{"formula": "intermetallic ZrNbMoIr", "sg": "F-43m, #216", "xc": "DFT-LDA", "density of electronic states g(E) within roughly 0.4 eV on either side of the Fermi level [states/eV per atom]": 0.516}
{"formula": "Mg2Zn3Se5", "sg": "I-4m2", "xc": "DFT (PBEsol)", "CBM effective mass [mₑ]": 0.13}
{"formula": "barium nickel germanide (BaNiGe)", "sg": "P4/nmm, #129", "case": "(100)-oriented surface, 10.3 Å thick film", "xc": "PET-OMat-S (machine-learned potential)", "surface energy [J m-2]": 0.5}
{"formula": "mercury bismuth arsenide (HgBiAs)", "sg": "P3m1, #156", "xc": "r2SCAN+SOC", "density of electronic states g(E) within roughly 0.2 eV on either side of the Fermi level [states/eV per atom]": 0.260, "average Fermi velocity [10⁵ m/s]": 6.197}